Crystal & Symmetry & Case & Method & Remark & Surface energy [J/m2] \\
\hline
PbSn4S5 & I4 & (100) surface, 18.3 Å film & LDA & doubtful: it includes the strain energy of another functional's geometry & 0.31 \\
hexagonal La-Cu-Al compound La2Cu3Al(10-10) slab & No. 194 & 9.6 Å film & HSE06 & doubtful: it includes the strain energy of another functional's geometry & 0.97 \\
tetragonal Mn-Pd compound MnPd8(110) slab & No. 139 & 11.6 Å film & r2SCAN & doubtful: it includes the strain energy of another functional's geometry & 1.66 \\
orthorhombic Pd-Au compound Pd3Au4(010) slab & No. 71 & 3.9 Å film & PBEsol & - & 1.63 \\
AuSnBi2 & Pmmn & (100) surface, 7.8 Å film & optB88-vdW & doubtful: it includes the strain energy of another functional's geometry & 0.52 \\
rhombohedral tantalum molybdenum nitride (TaMoN) & No. 160 & (11-20) face, 5.9 Å film & rev-vdW-DF2 & doubtful: it includes the strain energy of another functional's geometry & 2.84 \\
Mn4GaAl5 & C2/m & (100) surface, 11.8 Å film & SevenNet-l3i5 (machine-learned potential) & - & 1.47 \\
monoclinic CsRbHOCl(010) slab & No. 8 & 8.6 Å film & MACE-MPA-0 (machine-learned potential) & doubtful & 0.23 \\